| Compound | Space group | System | Functional | Remark | Result | measured |
|---|---|---|---|---|---|---|
| Na2LiSbO4 | P-6m2 | (11-20) surface, 9.0 Å film | DFT (PBEsol) | - | mean distance to the nearest neighbour 1.993 Å; distance between the film's outermost nuclei 8.465 Å; shortest distance between two atoms 1.815 Å | - |
| CuScAsCl | R3m | two-dimensional (2D) nanosheet, 2-layer | PBE+D3(BJ) | doubtful | work function 3.74 eV | - |
| GaHg | P2₁3 | - | DFT (PBE) | - | lattice constant a 5.709 Å; density 9.652 g/cm³; mean distance to the nearest neighbour 2.975 Å; shortest distance between two atoms 2.975 Å | - |
| hexagonal La₂O₃(112̄0) | - | t_film = 5.9 Å | DFT (PBE) | - | calculated band gap 2.34 eV | bulk La2O3 (P-3m1): band gap = 6.0 eV (indirect, approximate) |